First-principles data

Crystal & System & Method & Remark & Result \\
\hline
gaseous Ta(SiMe3)F4⁻ & doublet, anion of: tetrafluoro(trimethylsilyl)tantalum & ωB97X-D3(BJ) & - & lowest Hirshfeld spin population on one F atom 0.03; highest Hirshfeld spin population on one F atom 0.05 \\
gaseous CF3COOH⁻ & doublet, anion of: trifluoroacetic acid & ωB97X-D3(BJ) & the ion is at best metastable & lowest Hirshfeld spin population on one F atom 0.01; highest Hirshfeld spin population on one F atom 0.04; lowest Hirshfeld spin population on one C atom 0.11; highest Hirshfeld spin population on one C atom 0.47; Hirshfeld spin population on the OH group 0.09; Hirshfeld spin population on the O atom that bears no H 0.27 \\